DFT results

compound & symmetry & case & theory & electron band mass [m_0] \\
\hline
In2Si2Te5S & - & sheet & HSE06 & 0.36 \\
CsAlTe2 & C2/c & - & MS0 & 0.70 \\
Si3GeS4Se4 & P1 & - & N12 & 1.17 \\
Mg2Cd2SeTe3 & Amm2 & - & HSE06 & 0.16 \\
BiAs2SbSe2Te4 & Pm & - & r2SCAN+D3(BJ) & 0.34 \\
BaSrCa2Sb2O & I4mm & - & PBEsol & 0.14 \\
Sn3O4 (tritin tetraoxide) & P2_1/c & - & rev-vdW-DF2 & 0.58 \\
Cs2CaI4 & I4/mmm & - & PBEsol & 0.57 \\